Calculated properties

1. GaCuHf<sub>4</sub> (space group P4/mcc): DFT (r2SCAN) unscreened plasma energy of the conduction electrons 3.23 eV, lowest of the three principal unscreened plasma energies 2.36 eV, lowest plasmon energy 16.33 eV, plasmonic quality factor −ε<sub>1</sub>/ε<sub>2</sub> at 633 nm 0.18, solar absorptivity of the opaque material 40 %, visible light transmittance of a 10 nm film 31 %
2. C9H6BrClS (space group P21/c): r²SCAN+rVV10 electron density-of-states effective mass 12 m_e, conduction band effective density of states N<sub>c</sub> at 300 K 1e+21 cm^-3, energy difference between the first and second conduction bands 0.00 eV, m<sub>h</sub> 5.0 m_e, valence band DOS mass 7.4 m_e, effective density of states in the valence band at 300 K 5e+20 cm^-3
3. RbCoIrS3 (space group P21/m): hybrid DFT (HSE06) computed bandgap 2.1 eV
4. Zn<sub>3</sub>Mg<sub>2</sub>Sr (space group Cmcm): DFT (r2SCAN) spectral width of the hyperbolic regime 0.00 eV, average imaginary part of the interband relative permittivity (800–2500 nm) 48
5. AlPtNiSc (space group F-43m): DFT (r2SCAN) reflectance at a wavelength of 450 nm 41 %, reflectance at a wavelength of 550 nm 39 %, reflectance at a wavelength of 633 nm 53 %, reflectance at a wavelength of 650 nm 54 %
6. TaHf<sub>2</sub>C<sub>3</sub> (space group Pnma): DFT (r2SCAN) mean Bader atomic volume of hafnium 10.8 Å^3, mean Bader atomic volume of tantalum 11.3 Å^3, mean Bader atomic volume of carbon 13.0 Å^3
7. InBaKAs<sub>2</sub> (space group C2/m): r²SCAN+rVV10 V<sub>zz</sub>(K) -2.33 ×10²¹ V/m², EFG asymmetry parameter η at the K site 0.18, magnitude of C<sub>Q</sub>(K) 3.40 MHz, frequency of the uppermost K NQR line 1.71 MHz, V<sub>zz</sub>(Ba) 11.8 ×10²¹ V/m², EFG asymmetry parameter η at the Ba site 0.27
8. La<sub>4</sub>CBi<sub>2</sub> (space group I4/mmm): r²SCAN+rVV10 ε<sub>2</sub>^inter(3 eV) 9.3, ε<sub>2</sub>^inter(5 eV) 10
9. AgSr<sub>2</sub>N (space group R3m): r²SCAN+rVV10 ΔH<sub>f</sub> -0.5 eV atom⁻¹
10. K3Y2BiS6 (space group C2/m): hybrid DFT (HSE06) computed bandgap 3.6 eV
11. C<sub>14</sub>H<sub>15</sub>ClO<sub>2</sub> (space group P2<sub>1</sub>): r²SCAN+rVV10 ratio of bulk modulus to shear modulus 2.09, compressional wave velocity 3.36 km/s, sound velocity v<sub>T</sub> (shear mode) 1.82 km/s, average sound speed v<sub>avg</sub> 2.03 km/s, Debye temperature 289 K, minimum lattice thermal conductivity κ<sub>min</sub> 0.89 W/m·K
12. MgCu<sub>3</sub>O<sub>4</sub> (space group Pmm2): r²SCAN+U net magnetic moment μ 0.0 μB/atom
13. GaAu<sub>4</sub>La<sub>2</sub>Ge<sub>3</sub> (space group P-4m2): DFT (r2SCAN) atomic volume 21 Å3/atom
14. orthorhombic Sn2NiHo (space group Pnma): DFT (r2SCAN) mean net atomic charge of Ho from Bader analysis 1.53 e, mean net atomic charge of Ni from Bader analysis -0.74 e, mean net atomic charge of Sn from Bader analysis -0.39 e
15. Ca8Ni2Ag (space group P-1): DFT (r2SCAN) mean Bader atomic volume of calcium 23.0 Å^3, mean Bader atomic volume of nickel 50.4 Å^3, mean Bader atomic volume of silver 62.0 Å^3
16. PaCrAsO<sub>6</sub> (space group P-31c): r²SCAN+U DOS at the Fermi level (SOC included) 0.08 per eV per atom
17. K2Pd3PaS6 (space group Fmmm): DFT (r2SCAN) potassium 3p occupation number per atom 6.0, E<sub>F</sub>-referenced center of mass of the occupied K 3p partial DOS -14.68 eV, palladium 4d occupation number per atom 8.9, E<sub>F</sub>-referenced center of mass of the occupied Pd 4d partial DOS -3.60 eV, protactinium 6d occupation number per atom 2.8, protactinium 5f occupation number per atom 1.6
18. IrPbBa<sub>2</sub>O<sub>6</sub> (space group C2/m): DFT (r2SCAN) net magnetic moment μ 0.0 μB/atom
19. MoTa<sub>3</sub>Se<sub>2</sub>S<sub>6</sub> (space group Imm2): r²SCAN+rVV10 Ta-5d N(E<sub>F</sub>) per eV per Ta atom 0.58, Mo-4d N(E<sub>F</sub>) per eV per Mo atom 0.85, Se-4p N(E<sub>F</sub>) per eV per Se atom 0.12, S-3p N(E<sub>F</sub>) per eV per S atom 0.075
20. Al<sub>3</sub>Ba<sub>3</sub>Si<sub>2</sub> (space group Cmcm): DFT (r2SCAN) barium 5p occupation number per atom 6.0, E<sub>F</sub>-referenced center of mass of the occupied Ba 5p partial DOS -13.94 eV, aluminum 3p occupation number per atom 2.6, E<sub>F</sub>-referenced center of mass of the occupied Al 3p partial DOS -2.44 eV, silicon 3p occupation number per atom 3.5, E<sub>F</sub>-referenced center of mass of the occupied Si 3p partial DOS -2.48 eV
21. KBS<sub>4</sub>O<sub>14</sub> (space group Cc): DFT (r2SCAN) electron density-of-states effective mass 0.77 m_e, conduction band effective density of states N<sub>c</sub> at 300 K 1.7e+19 cm^-3, energy difference between the first and second conduction bands 0.34 eV, valence band DOS mass 21 m_e, effective density of states in the valence band at 300 K 2.4e+21 cm^-3, energy separation between the two highest valence bands 0.00 eV
22. PaCuBO<sub>5</sub> (space group C2/c): r²SCAN shifted to the HSE06 gap absorption threshold for vertical transitions at α = 1 μm⁻¹ 3.94 eV, computed onset–gap separation (E<sub>onset</sub> − E<sub>gap</sub>) 0.21 eV, absorption threshold for vertical transitions at α = 10 μm⁻¹ 4.99 eV, α at 589 nm (direct transitions only) 0.00 per μm, η<sub>max</sub> of an ideal 0.5 μm thick solar cell (direct transitions only) 0.1 %
23. ZnNiFeO<sub>9</sub>P<sub>2</sub> (space group Pnma): r²SCAN+U computed bandgap 0.5 eV
24. tetragonal Cu2DyGe2 (space group I4/mmm): DFT (r2SCAN) electronic density of states at the Fermi level N(E<sub>F</sub>) 0.22 per eV per atom
25. Cu<sub>2</sub>CaSb<sub>2</sub> (space group P4/nmm), 121Sb Mössbauer parameters: DFT (r2SCAN) average Mössbauer isomer shift (IS) referenced to InSb 0.31 mm/s
26. Ti2Cr3Si4 (space group P21/c): DFT (r2SCAN) largest magnetic moment from the spin density integrated over an atomic sphere 1.78 μB, stabilization energy of the best altermagnetic state over the best competing magnetic state -45 meV per magnetic atom
27. SnPdHo (space group P-62m): DFT (r2SCAN) elastic shear modulus 49.0 GPa, Young modulus 127 GPa, transverse contraction ratio 0.30, volumetric mass density 10.1 g/cm3, bulk modulus of elasticity 106 GPa, universal anisotropy factor A<sub>U</sub> 0.38
28. WKRbS<sub>4</sub> (space group P2<sub>1</sub>/m): r²SCAN+rVV10 ΔH<sub>f</sub> -1.1 eV atom⁻¹
29. La<sub>10</sub>Ge<sub>3</sub>Se<sub>7</sub> (space group C2/m): r²SCAN+rVV10 maximum ρλ over the transport axes 29.5 ×10⁻¹⁶ Ω m²
30. BaCaMgSbAs (space group Cmc21): GW (G₀W₀@r²SCAN) computed minimum vertical gap between the valence and conduction bands 1.78 eV, spectral weight of the quasiparticle peak at the VBM 0.76, quasiparticle renormalization factor Z at the CBM 0.78, computed band-gap energy (incl. SOC) 1.44 eV, computed minimum direct band gap with spin-orbit coupling 1.72 eV
31. C<sub>18</sub>H<sub>48</sub>GeSi<sub>3</sub>Sn (space group R3): r²SCAN+rVV10 shifted to the HSE06 gap real part of the refractive index at 589 nm with the electric field perpendicular to c 1.70, refractive index along the c axis at 589 nm 1.72
32. C<sub>16</sub>H<sub>18</sub>O<sub>2</sub>S (space group P2<sub>1</sub>): r²SCAN+rVV10 mean net atomic charge of C from Bader analysis 0.09 e, mean net atomic charge of H from Bader analysis 0.05 e, mean net atomic charge of O from Bader analysis -1.16 e, mean net atomic charge of S from Bader analysis -0.03 e